Lu (space group P63/mmc), at 2 GPa; GGA-PBEsol; (ρλ)_c: 5.671 10⁻¹⁶ Ω m²
TaNbMoC2 (space group R3m), on the lattice of ZrNbMoC2; r²SCAN; (ρλ)_c: 7.594 10⁻¹⁶ Ω m²
hcp Mg; GGA-PBEsol; (ρλ)_c: 9.203 10⁻¹⁶ Ω m²
hcp Zn (space group P6_3/mmc, no. 194), (0001) biaxial strain, ε = -1.2%; GGA-PBE; (ρλ)_c: 7.019 10⁻¹⁶ Ω m²
tetragonal WTaTiC3 (space group I4mm, no. 107); r²SCAN+SOC; (ρλ)_c: 20.98 10⁻¹⁶ Ω m²
Mo2N (space group P42/mnm); GGA-PBEsol; (ρλ)_c: 7.630 10⁻¹⁶ Ω m²
LaNi2B2C (space group I4/mmm); GGA-PBEsol; (ρλ)_c: 18.60 10⁻¹⁶ Ω m²
α-ThSi2-type LaSi2 (space group I41/amd), on the lattice of SrSi2; GGA-PBEsol; (ρλ)_c: 14.70 10⁻¹⁶ Ω m²